DD-r²SCAN run on monoclinic HfO2 in P21/c, Sc on Hf's site next to Ta on Hf's site, in its lowest form at each charge (remark: its two charges lie on unlike sites or axes; not checked against measurements) finished: trap level E_t − E_v (+/0) = 0.86 eV, pressure coefficient of the (+1/0) transition level relative to the valence band maximum = -1 meV/GPa, pressure coefficient of E_C − ε(+1/0) = 8 meV/GPa
DD-r²SCAN run on 3C-silicon carbide, Ag_Si, lowest-energy structure taken separately for each charge (remark: not checked against measurements) finished: trap level E_t − E_v (+/0) = 0.52 eV, pressure coefficient of the (+1/0) transition level relative to the valence band maximum = 4 meV/GPa, pressure coefficient of E_C − ε(+1/0) = -6 meV/GPa
HSE06 run on MgAl2O4 spinel in Fd-3m, Nb on Mg's site (remark: less sure for a partly filled d or f shell; the host's gap may be too narrow) finished: trap level E_t − E_v (3+/2+) = 3.00 eV, trap depth E_c − E_t (3+/2+) = 4.18 eV, trap level E_t − E_v (2+/+) = 3.81 eV, trap depth E_c − E_t (2+/+) = 3.37 eV, trap level E_t − E_v (+/0) = 6.07 eV, trap depth E_c − E_t (+/0) = 1.11 eV
r²SCAN+rVV10 with HSE06 band edges run on α-antimony telluride, Nb_Sb (remark: an unsure finite-size correction; spin-orbit coupling matters here, and is left out; less sure for a partly filled d or f shell; a charge may not be stable; this method missed its lab check) finished: trap level E_t − E_v (2+/+) = 0.11 eV, trap depth E_c − E_t (2+/+) = 0.32 eV, trap level E_t − E_v (+/0) = 0.17 eV, trap depth E_c − E_t (+/0) = 0.27 eV
G₀W₀@r²SCAN + r²SCAN+rVV10 relaxation energies run on ordered Mg0.75Cd0.25Te in P-43m, no. 215, O_i, alloy with ordered site occupancies (remark: a lower state may be missing; spin-orbit coupling matters here, and is left out; the host's gap may be too narrow; not converged with the cell's size; not checked against measurements) finished: trap level E_t − E_v (+/0) = 0.31 eV
r²SCAN run on 2H-aluminum nitride, Cr_Al, M_tot = 2 μ_B at q = +1, M_tot = 3 μ_B at q = 0 (remark: this method missed its lab check) finished: trap level E_t − E_v (+/0) = 2.24 eV, trap depth E_c − E_t (+/0) = 2.67 eV
DD-r²SCAN run on m-zirconia, (Sc_Zr–Ta_Zr) defect complex, lowest-energy structure taken separately for each charge (remark: its two charges lie on unlike sites or axes; not checked against measurements) finished: trap level E_t − E_v (+/0) = 0.84 eV, pressure coefficient of the (+1/0) transition level relative to the valence band maximum = 9 meV/GPa, pressure coefficient of E_C − ε(+1/0) = -7 meV/GPa
DD-RSH-CAM run on zirconium silicate (ZrSiO4) in I4_1/amd, no. 141, Ba_Si finished: trap level E_t − E_v (3+/+) = 2.13 eV, trap depth E_c − E_t (3+/+) = 5.87 eV, trap level E_t − E_v (+/0) = 2.58 eV, trap depth E_c − E_t (+/0) = 5.41 eV, trap level E_t − E_v (0/2-) = 4.07 eV, trap depth E_c − E_t (0/2-) = 3.93 eV
DD-r²SCAN run on alpha-Al2O3 in R-3c, Ni on Al's site, net spin 1 μB at charge 0 and 2 μB at charge -1 finished: trap level E_t − E_v (0/-) = 2.58 eV, trap depth E_c − E_t (0/-) = 7.57 eV
HSE06 run on HfSiO4 in I41/amd, Al on Si's site next to Ti on Hf's site, in its lowest form at each charge (remark: not checked against measurements) finished: trap level E_t − E_v (0/-) = 0.71 eV, pressure coefficient of the (0/-1) transition level relative to the valence band maximum = -1 meV/GPa, pressure coefficient of E_C − ε(0/-1) = 26 meV/GPa
r²SCAN run on wurtzite gallium nitride in P6_3mc, no. 186, (Fe_Ga–Li_Ga) defect complex, lowest-energy structure taken separately for each charge (remark: the spin is unsure; not checked against measurements) finished: trap level E_t − E_v (0/-) = 0.32 eV, pressure coefficient of the (0/-1) transition level relative to the valence band maximum = 0 meV/GPa, pressure coefficient of E_C − ε(0/-1) = 36 meV/GPa
HSE06 run on monoclinic gallium oxide, Se_O, on O bonded to 4 Ga at 2.01 Å on average, magnetization 1 μB per cell at charge +5 and 0 μB per cell at charge +4 (remark: it has rearranged away from the named sites; one charge is never the lowest (negative U); an unsure charge correction) finished: trap level E_t − E_v (5+/4+) = 0.56 eV, trap depth E_c − E_t (5+/4+) = 3.65 eV
DD-RSH-CAM run on zinc-blende ZnS in F-43m, interstitial Ag (remark: a lower state may be missing; less sure for a partly filled d or f shell; this method missed its lab check) finished: trap level E_t − E_v (+/-) = 3.85 eV, trap depth E_c − E_t (+/-) = 0.24 eV
DD-r²SCAN run on bixbyite indium oxide in Ia-3, no. 206, (N_O–H_i) defect complex, total magnetization (μB): 1 for q = +1, 0 for q = 0, metastable minimum for q = 0 (remark: one charge is never the lowest (negative U)) finished: trap level E_t − E_v (+/0) = 2.14 eV, trap depth E_c − E_t (+/0) = 1.37 eV
HSE06 run on Se_S point defect in unsupported puckered 2D GeS (remark: the defect holds the carrier little better than the perfect sheet does; one charge is never the lowest in HSE06 (negative U); an unsure charge correction; such values missed their lab check) finished: trap level E_t − E_v (-/2-) = 2.74 eV, trap depth E_c − E_t (-/2-) = -0.28 eV, (-1/-2) transition level referenced to vacuum = -2.85 eV
G₀W₀@r²SCAN + r²SCAN relaxation energies run on ordered Mg0.5Zn0.5O in Pmc2_1, no. 26, Ir_Zn, alloy with ordered site occupancies (remark: spin-orbit coupling matters here, and is left out; less sure for a partly filled d or f shell; an unsure finite-size correction; the host's gap may be too narrow; not converged with the cell's size; not checked against measurements) finished: trap level E_t − E_v (3+/2+) = 0.86 eV